First-principles data

Calculations on ThCr2Si2-type BaPd2As2 (at 1.5 GPa) with DFT (PBEsol) yield a change in volume of -1.840 %.
With HSE06+D3, we obtain for BI3 in P6_3/m (at 6 GPa) a change in volume of -34.73 %.
With HSE06 hybrid DFT, we obtain for chalcopyrite AgAlS2 in I-42d (at 3 GPa) a change in volume of -4.062 %.
Calculations on Zr5Ge3 in P6_3/mcm (at 12 GPa) with r2SCAN meta-GGA yield a change in volume of -7.654 %.
Calculations on RaCr2Bi2 in I4/mmm (at 1 GPa) with r2SCAN meta-GGA yield a change in volume of -2.345 %.
With DFT (PBEsol), we obtain for MnPd4CuGa2 in P4/mmm (at 3 GPa) a change in volume of -1.659 %.
Calculations on WIn2OF5 in I4mm (at 12 GPa) with r2SCAN meta-GGA yield a change in volume of -25.85 %.
With r2SCAN+D3(BJ), we obtain for Zr3S4Te2 in P3m1 (at 3 GPa) a change in volume of -7.205 %.
Calculations on Mo4ReS6Te4 in R3m (at 1 GPa) with r2SCAN+D3(BJ) yield a change in volume of -2.119 %.
Calculations on BaCoGa6 in P4/mmm (at 15 GPa) with r2SCAN meta-GGA yield a change in volume of -13.59 %.
Calculations on C12H36Br2P4Tc in I-42m (at 1 GPa) with rVV10 yield a change in volume of -5.996 %.
With HSE06 hybrid DFT, we obtain for PbGe3Te4 in R3m (at 2 GPa) a change in volume of -5.882 %.
With DFT (PBEsol), we obtain for Mn3Ge in P6_3/mmc (at 16 GPa) a change in volume of -6.350 %.
Calculations on Ti4N3 in I4/mmm (at 10 GPa) with r2SCAN meta-GGA yield a change in volume of -3.714 %.
With r2SCAN meta-GGA, we obtain for Ir3Co4Rh in P4mm (at 4.5 GPa) a change in volume of -1.617 %.
With r2SCAN meta-GGA, we obtain for Ga2Al2B3As7 in R3m (at 10 GPa) a change in volume of -8.793 %.